DFT results

[DFT (r2SCAN)] Ni2CuGa in I4/mmm: calculated bandgap energy = 0.00 eV